Computed values

RaCrS2(100) in P4/nmm, 9.2 Å thick by HSE06 -> ionization potential (IP) 3.67 eV
Ga3AlN4 in R3m, (11-20) surface, 4.7 Å film by r²SCAN -> ionization potential (IP) 5.60 eV
As2O3 in C2, nanosheet, 3-layer slab by rVV10 -> ionization potential (IP) 6.09 eV
Cd2SnGeAs4(100) in I-42m, 5.9 Å thick by PBEsol -> ionization potential (IP) 5.12 eV
Pb2SnSTe2(11-20) in P-3m1, 4.4 Å thick by vdW-DF2 -> ionization potential (IP) 4.58 eV
AgZnGaSe3 in Cm, (010) surface, 8.0 Å film by PBEsol -> ionization potential (IP) 5.60 eV
AlVO4(110) in Cmcm, 9.1 Å thick by LAK -> ionization potential (IP) 8.10 eV
CaMgP2Se6 in R3, sheet, 1 layer by vdW-DF-cx -> ionization potential (IP) 6.21 eV
WMo2S4Te2 in Cm, nanosheet, 2-layer slab by r²SCAN+rVV10 -> ionization potential (IP) 5.21 eV
SrGa2Si2(11-20) in P-3m1, 4.2 Å thick by sX-LDA (remark: doubtful: this k-mesh is coarse for a metal) -> ionization potential (IP) 4.13 eV
GaAl4P2As3(11-20) in R3m, 7.9 Å thick by LDA -> ionization potential (IP) 5.61 eV
TaAsO5(100) in P4/n, 6.6 Å thick by r²SCAN+D3(BJ) -> ionization potential (IP) 8.51 eV